First-principles data

With r²SCANh+SOC, we obtain for antiperovskite Ba3SnO (space group Pm-3m) ((001) biaxial strain, ε = -3%) an E_strain of 18.42 meV per atom and an avg. in-plane stress (+ = tension) of -3.088 GPa.
Calculations on LiNbO3-type ZnTiO3 (+3.6% strain along the [0001] axis, no transverse cell relaxation) with PBEsol yield an E_strain of 9.176 meV per atom and a uniaxial stress (+ tensile, − compressive) of 8.512 GPa.
With rev-vdW-DF2, we obtain for ordered In0.75Ga0.25Se0.75S0.25 (space group Cm) (+2% biaxial strain in (100), no Poisson relaxation) an E_strain of 5.768 meV per atom and an avg. in-plane stress (+ = tension) of 1.648 GPa.
With PET-OMat-S+D3(BJ) (machine-learned potential), we obtain for HP1-SiS2 ([010], [100] shear strain component = +3.6%) an E_strain of 0.957 meV per atom and a shear stress component of 0.373 GPa.
With SevenNet-l3i5 (machine-learned potential), we obtain for ordered CuIn0.25Ga0.25Al0.5S2 (space group Amm2) (+2% strain along the [100] axis, no transverse cell relaxation) an E_strain of 2.967 meV per atom and a uniaxial stress (+ tensile, − compressive) of 2.413 GPa.
With r²SCAN, we obtain for ordered CdHf0.5Ti0.5O3 (space group R3) (-1.5% axial strain in the [0001] direction) an E_strain of 1.438 meV per atom and a uniaxial stress (+ tensile, − compressive) of -2.334 GPa.
With EAM (force field), we obtain for Ta5Al (space group Cmmm) (+1.5% axial strain in the [010] direction) (remark: doubtful: it relaxed to a cell whose proportions differ from the given one's by over 8%) an E_strain of 2.091 meV per atom and a uniaxial stress (+ tensile, − compressive) of 2.487 GPa.
Calculations on Nb2V3Fe (space group R-3m) (+1.6% biaxial strain in (0001), no Poisson relaxation) with PBEsol yield an E_strain of 9.810 meV per atom and an avg. in-plane stress (+ = tension) of 6.868 GPa.
Calculations on In4Al2NAs5 (space group P3m1) ((0001) biaxial strain, ε = -3%) with r²SCAN yield an E_strain of 20.29 meV per atom and an avg. in-plane stress (+ = tension) of -4.603 GPa.
With MACE-MPA-0 (machine-learned potential), we obtain for Nb2PtCo3 (space group R-3m) (+2% strain along the [1-100] axis, no transverse cell relaxation) an E_strain of 5.744 meV per atom and a uniaxial stress (+ tensile, − compressive) of 6.500 GPa.
With PET-MAD-S 1.6 (machine-learned potential), we obtain for X2-Y2SiO5 (space group C2/c) ((010) biaxial strain, ε = +0.5%) an E_strain of 0.544 meV per atom and an avg. in-plane stress (+ = tension) of 1.279 GPa.
With EAM (force field), we obtain for NiAu8 (space group I4/mmm) (-1% uniaxial strain along [100]) an E_strain of 0.512 meV per atom and a uniaxial stress (+ tensile, − compressive) of -1.024 GPa.
Calculations on SrLa2SnO6 (space group R3) ((0001) biaxial strain, ε = -1%) with r²SCAN yield an E_strain of 2.427 meV per atom and an avg. in-plane stress (+ = tension) of -2.370 GPa.
Calculations on Tl2GeSe3 (space group P-1) ((001) biaxial strain, ε = -1.5%) with PET-MAD-S 1.6 (machine-learned potential) yield an E_strain of 1.477 meV per atom and an avg. in-plane stress (+ = tension) of -0.502 GPa.
With Stillinger-Weber (force field), we obtain for ordered Cd0.125Hg0.375Zn0.5Se (space group P3m1) ((10-10) biaxial strain, ε = -0.8%) an E_strain of 1.026 meV per atom and an avg. in-plane stress (+ = tension) of -0.808 GPa.
Calculations on HfO2 (space group P42/nmc) (+1.6% uniaxial strain along [110], other dimensions held) with PET-OMat-S (machine-learned potential) yield an E_strain of 4.066 meV per atom and a uniaxial stress (+ tensile, − compressive) of 7.184 GPa.
With PET-MAD-S 1.6 (machine-learned potential), we obtain for Pt3Ag5 (space group Cmmm) (+2.25% shear strain between [100] and [010]) an E_strain of 1.451 meV per atom and a shear stress component of 1.290 GPa.
Calculations on Be3Zn3S4Te2 (space group P3m1) ((0001) biaxial strain, ε = -1.5%) with PBEsol yield an E_strain of 4.684 meV per atom and an avg. in-plane stress (+ = tension) of -2.528 GPa.
With HSE06, we obtain for ScRh4In3 (space group R-3m) ([1-100], [0001] shear strain component = +6.75%) an E_strain of 17.20 meV per atom and a shear stress component of 5.016 GPa.
Calculations on Cd2Hg4S3Se3 (space group P3m1) ((0001) biaxial strain, ε = +1.2%) with Stillinger-Weber (force field) yield an E_strain of 2.565 meV per atom and an avg. in-plane stress (+ = tension) of 1.281 GPa.
With PET-MAD-S 1.6 (machine-learned potential), we obtain for Cu2CoS3 (space group Pmmn) (-0.5% axial strain in the [001] direction) an E_strain of 0.091 meV per atom and a uniaxial stress (+ tensile, − compressive) of -0.226 GPa.
With PET-OMat-S (machine-learned potential), we obtain for Al2Zr2TeSe (space group P4mm) (+1% biaxial strain in the (110) plane) an E_strain of 0.876 meV per atom and an avg. in-plane stress (+ = tension) of 0.642 GPa.
Calculations on WAlO4 (space group C2/m) (+2.4% biaxial strain in the (001) plane, other dimensions held) with MACE-MPA-0+D3(BJ) (machine-learned potential) (remark: doubtful) yield an E_strain of 15.42 meV per atom and an avg. in-plane stress (+ = tension) of 9.526 GPa.
Calculations on Hf2S3Te (space group C2/m) (-1% uniaxial strain along [010]) with r²SCAN+D3(BJ) yield an E_strain of 1.060 meV per atom and a uniaxial stress (+ tensile, − compressive) of -1.198 GPa.